First-principles data

Crystal; Space group; Case; Method; Remark; Result
CsCu2Se6Ti2Tl; Pm, monoclinic; -; Hartree-Fock; doubtful: it includes the strain energy of another functional's geometry; E_mix (ref. TlCuTiSe3 and CsCuTiSe3, both P21/m) 0.333 meV per atom
IrTi4Zr; C2/m, monoclinic; -; HSE03; -; theoretical band gap 0.00 eV
Au4Cd4InSn3; P-43m, cubic; -; MS-PBEl; -; ΔHf -0.25 eV/atom
AuPSr(100) slab; Immm, orthorhombic; 4.3 Å thin film; r²SCAN; -; surface energy 0.84 J m⁻²
Ga5N2P2Sb(11-20) slab; R3m, rhombohedral; 3.6 Å thin film; BEEF-vdW; doubtful: it includes the strain energy of another functional's geometry; surface energy 0.19 J m⁻²
Ag4TeSe3S2; Cm; -; PET-OMat-S (machine-learned potential); -; cell volume per atom 25.0 Å³ per atom
GaGePt; F-43m, cubic; Au substituting for Pt (AuPt), 1 out of 8; BEEF-vdW; -; average DOS within approximately ±0.4 eV of the Fermi level 0.324 states/eV per atom
La2Ni2O5; C2/c, monoclinic; -; PBEsol+DMFT; -; theoretical band gap 0.99 eV